DFT results

Ia-3 In2O3 with 9.5×10²⁰ I atoms/cm³ occupying 2.08% of the O positions, periodic neutral impurities, r2SCAN lattice of the undoped host, spin-orbit coupling neglected; HSE06 on r2SCAN geometries (remark: this method missed its lab check); rise of the absorption edge (undoped host with as many electrons in rigid bands): 1.213 eV; optical effective mass (undoped host with as many electrons in rigid bands): 0.375 m_e; unscreened plasma energy (undoped host with as many electrons in rigid bands): 1.87 eV
F-43m InSb host with germanium incorporated at 6.25% of the indium lattice positions (9.0×10²⁰ cm⁻³), periodically repeated neutral impurity, at the pure host's r2SCAN+rVV10 lattice constants, SOC not included; TASK on r2SCAN geometries (remark: the same calculation in HSE06 missed its lab check); rise of the absorption edge (undoped host with as many electrons in rigid bands): 1.219 eV; optical effective mass (undoped host with as many electrons in rigid bands): 0.215 m_e; unscreened plasma energy (undoped host with as many electrons in rigid bands): 2.40 eV